Calculated properties

| Compound | Space group | System | Theory | Remark | Result |
|---|---|---|---|---|---|
| LuYMg6 | P4/mmm | on the lattice of LuYIn6 | LDA | doubtful | density of states within about 0.2 eV of the Fermi energy 0.887 states/eV per atom |
| Sr2CaIrO6 | P21/c | - | PBEsol | not the ground state | average volume per atom 13.5 Å³/atom |
| NbRuFeIn | No. 216 | (001) in-plane biaxial strain of -1.5% | LDA | - | theoretical band gap 0.00 eV |
| MnCo2Pt8 | C2/m | -2% biaxial strain in the (100) plane | PBEsol | - | average volume per atom 13.9 Å³/atom |
| Sn₆Cd₂TeSe₇ | No. 139 | - | HSE06 | - | theoretical band gap 0.00 eV |
| Pb₂FeMoO₆ | No. 123 | - | HSE06 | doubtful | magnetic moment 0.40 μB/atom |
| WIr₅Al₄ | No. 123 | - | PET-OMat-S (machine-learned potential) | - | C44 152.0 GPa; Hill-averaged Poisson ratio 0.270; polycrystalline longitudinal sound velocity 5.358 km/s; aggregate shear-wave velocity VS 3.006 km/s; Debye temperature derived from elastic moduli 413.3 K |
| In₄BPAs₄ | No. 44 | - | GFN1-xTB (tight binding) | - | average volume per atom 23.7 Å³/atom |
| HfFe2In | P4/mmm | on the lattice of TiFe2In | PBEsol | - | theoretical band gap 0.00 eV |
| Hf2Co3NiSi4 | P-4m2 | - | PBEsol | - | theoretical band gap 0.00 eV |
| CrSnO₂ | No. 194 | ↑↑↓↓ spin order | MS0 | - | magnetic moment 0.00 μB/atom |
| MgZnHg₂SeTe₃ | No. 39 | - | r2SCAN | - | electron effective mass m* 0.08 mₑ |
| Zn₂SnSe₄ | No. 82 | - | MACE-MPA-0 (machine-learned potential) | - | bulk modulus K 34 GPa |
| MnAl₆Ge₂ | No. 189 | - | r2SCAN | - | density of states within about 0.2 eV of the Fermi energy 0.290 states/eV per atom; modulus of rigidity (Hill average) 51.79 GPa; Hill-averaged Young's modulus 131.5 GPa; C11 175.3 GPa; C12 75.89 GPa; C13 56.56 GPa |
| Ba₂ZnF₆ | No. 139 | - | DD-RSH-CAM | - | theoretical band gap 10.85 eV |
| In₃Ga₃P₂As₄ | No. 156 | - | HSE06 | - | theoretical Eg^dir 0.780 eV |